Simulation summary

Compound & System & Theory & Remark & Result \\
\hline
hydroxylated (0001) surface of hexagonal La$_2$O$_3$ with 10.0 OH groups per nm² & reaction O-H* + La(iPrCp)3 → O-La(iPrCp)2* + iPrCpH (first ligand exchange), periodic surface cell, 1.20 nm² & HSE06-D3(BJ)//r2SCAN+rVV10 & r2SCAN+rVV10 missed its lab check on barriers; a higher saddle may lie on the way; crowded by its periodic images & activation energy from the adsorbed state 0.80 eV; ΔE‡ measured from the infinitely separated reactants -1.94 eV; reverse barrier from the adsorbed products 0.30 eV \\
low quartz (silica) & defect pair of a F-on-O substitution and a Zr-on-Si substitution, charge 0, spin 1/2, about C1 symmetry, nucleus: Zr with 3 O at 1.92 to 1.95 Å and 1 F at 2.24 Å, part of the defect and with the most spin & PBEsol on HSE06 geometries & hardly checked against measurements for such a metal; this charge is never the stable one; much of the isotropic part may be the PAW potential's error; the isotropic part is numerically unsure by about 3 MHz; the orbital term is left out, and may be large; the isotropic part lacks core polarization & isotropic hyperfine parameter a for zirconium-91 -352 MHz \\
hydroxylated α-Al2O3(0001), with 15.3 bridging OH per nm² & band of the bend of OH bonded to two Al (the 4th highest in wavenumber of 4 such; one mode per cell) at the reacting site after the step O-H* + MoCl5 → O-MoCl4* + HCl, 1.4 nm² cell & r2SCAN+rVV10 & not checked against measurements; the product may have lower forms & infrared band strength per cell for out-of-plane polarisation 37 km/mol \\
SiO$_2$/Si(111) & Si atom (bonded to 4 Si at 2.36 to 2.42 Å; 2.4 Å from the defect's centre; 1.5 Å into the Si from the interface) at a Si vacancy (charge -1; spin moment 1 μB; 0.9 Å into the Si from the interface) in a stack & PBEsol ΔSCF on HSE06 geometries & atoms' shifts narrowly missed their lab check; one small model of the interface; the carrier is trapped on other atoms nearby; the frozen core made Si's shifts 12% too large in test molecules & Si 2p binding-energy shift excluding final-state screening, vs. the same atom with no defect -0.33 eV; final-state relaxation contribution to the Si 2p BE shift vs. the same atom with no defect -0.02 eV \\
Ge(110):H & reaction SiH3CH3(g) + H* → SiH2CH3* + H2(g) (exchange with a surface group; the two bonds swap partners) at a surface Ge atom, periodic surface cell, 1.36 nm² & ωB97M-V//r2SCAN+rVV10 & not checked against measurements & activation energy from the adsorbed state 2.56 eV; ΔE‡ measured from the infinitely separated reactants 2.32 eV; reverse barrier from the adsorbed products 2.61 eV; maximum uphill energy along the full pathway through desorption, from any state to any later one 2.56 eV \\
HfO$_2$ in the polar orthorhombic Pca2_1 structure with N substituted on 1.56% and H on 1.56% of the anion sites & no external stress, supercell composition Hf$_{32}$O$_{62}$NH & r2SCAN+rVV10 & - & calculated density 10.528 g/cm3; effective frequency of the polar lattice vibrations 317 cm^-1 \\
4H-SiC(0001)–H (one H per topmost Si) after I substitution at 1.0 sites per nm² & reaction H(surface) + HI(g) → I(surface) + H2(g), 0.98 nm^2 surface supercell & RPA@PBEsol//r2SCAN+rVV10 & r2SCAN+rVV10 missed its lab check on metals; on the hexagonally stacked one of this polytype's two terraces & mean reaction energy between zero coverage and this coverage -0.82 eV \\
perovskite BaTiO3 with 6 Pb for Ba in 8 formula units & one quasi-random cell, stress-free, space group P4mm, pseudocubic axes a ≤ b ≤ c, single domain at 0 K and fixed strain & r2SCAN+rVV10 with PBEsol's Born charges and ε∞ & this method missed its lab check; the cell is polar, so this may be a frozen ferroelectric's response & avg. static dielectric constant κ 98.9; a-axis static dielectric constant 135; zero-frequency dielectric constant for E ∥ b 135; c-axis static κ 26.4 \\